formula; space group; case; theory; remark; surface formation energy [J m-2]
(1 0 0)-oriented W2Mo9 surface; No. 12; 9.6 Å thin film; EAM (force field); -; 2.47
CoPt3; I4/mmm; (100) surface, 3.8 Å film; MEAM (force field); doubtful: this method may have relaxed the cell to another structure than the given one; 3.04